Compound & Symmetry & Method & Heat of formation [eV atom⁻¹] \\
\hline
CuWTe$_{2}$Cl & #156 & HSE06+D3 & -0.31 \\
Al$_{2}$GeS & #122 & HSE06 & -0.48 \\